{"formula": "MgIrRuCoC", "sg": "Pmm2, No. 25", "case": "2 + 2 superlattice", "xc": "r²SCAN", "formation enthalpy [eV/atom]": -0.03}
{"formula": "ScInAl2Sb4", "sg": "P3m1, No. 156", "case": "1 + 1 superlattice", "xc": "SevenNet-0 (machine-learned potential)", "formation enthalpy [eV/atom]": -0.22}
{"formula": "PdCu4Au2", "sg": "P-4m2, No. 115", "xc": "rSCAN", "remark": "doubtful: it includes the strain energy of another functional's geometry", "formation enthalpy [eV/atom]": 0.02}
{"formula": "Sr2CaIn2Sb4", "sg": "C2/m, No. 12", "xc": "r²SCAN", "formation enthalpy [eV/atom]": -0.82}